Crystal, Space group, System, Theory, Remark, Electron affinity [eV]
SrTe3(1 0 0), P-421m, 7.8 Å thick layer, HSE06, -, 3.9
As4GeSnZn2(1 0 0), I-4, 5.7 Å thick layer, r²SCAN+D3(BJ), -, 4.9
Cl3In, -, "yttrium replacing indium (Y_In) in a sheet, 1 in every 8 substituted", HSE06, -, 3.8
Bi2Li4Sr(11-20), R-3m, 4.8 Å thick layer, PBEsol, -, 2.8
F2O2W, Cc, "two-dimensional crystal, thickness of 2 layers", LDA, -, 6.8
Mg3ZnO4, Imm2, "(100) surface, 5.2 Å film", HSE06, -, 2.3
Br2Cd, R-3m, "two-dimensional crystal, thickness of 3 layers", rVV10, -, 4.7
OsSbTa, -, "(110)-oriented film, film thickness ~13 Å, plane indexed on the ordered lattice", MGGAC, -, 4.3
LaO3Y(10-11), P6/mmm, 4.0 Å thick layer, HSE06, -, 1.1
CaNO2Ta(1 0 0), I4/mcm, 10.9 Å thick layer, r²SCAN+D3(BJ), -, 3.1
Bi2CaO4(0 0 1), C2/m, 18.3 Å thick layer, LDA, -, 4.0
LaS2(1 0 0), Pnma, 12.1 Å thick layer, PBEsol, -, 3.8
Mo3ReS10Ta, Cm, "two-dimensional crystal, thickness 1 layer", HSE12s, -, 4.7
Cd3MgSTe3(11-20), R3m, 8.9 Å thick layer, PBEsol, -, 3.9
Mg2RuH6, Fm-3m, "(111) surface, 11.4 Å film", r²SCAN, -, 2.0
Ga2In3P2Sb3(11-20), R3m, 4.3 Å thick layer, PBEsol, -, 3.8
I3Sc, R-3, "two-dimensional crystal, thickness of 2 layers", r²SCAN+D3(BJ), -, 4.1
SSi, Cmc21, "two-dimensional crystal, thickness of 4 layers", LDA, "doubtful: the cells may differ in a second way, such as a distortion that only some of them made, so their differences needn't come from the stated change", 5.0
Zn4SSe2Te, R3m, "(11-20) surface, 8.0 Å film", rev-vdW-DF2, -, 4.0
Cl2FRb(1 1 0), P4/mmm, 14.0 Å thick layer, HSE06, -, 3.1
As4Ga2In3Sb(0 1 0), Cm, 8.5 Å thick layer, r²SCAN, -, 3.8
BaGd2O5Pd(1 0 1), P4/mbm, 4.4 Å thick layer, r²SCAN, -, 2.8
Bi2SbScTe6, Pm, "two-dimensional crystal, thickness of 2 layers", LDA, doubtful, 5.1
Hg3S4Zn(0 1 0), Cm, 6.1 Å thick layer, PBEsol, -, 4.5